Computed values

Calculations on CS2 (Pa-3, #205) (-1.6% biaxial strain in the (001) plane) with SOGGA11-X yield a calculated lowest direct bandgap of 6.078 eV. With M11, we obtain for Cu2SiSe3 (P21/c, #14) (+0.75% biaxial strain in the (001) plane) a calculated lowest direct bandgap of 6.652 eV. With B1WC, we obtain for CaAl2ZrO6 (R3, #146) a calculated lowest direct bandgap of 6.078 eV. Calculations on PbB2ZrO6 (R-3, #148) (at 8 GPa) with GLLB-SC yield a calculated lowest direct bandgap of 6.789 eV.